First-principles data

At the GGA-PBEsol level, Ca₂Pd₂Cd in #71 shows an electrical resistivity at 300 K of 7.8 μΩ-cm.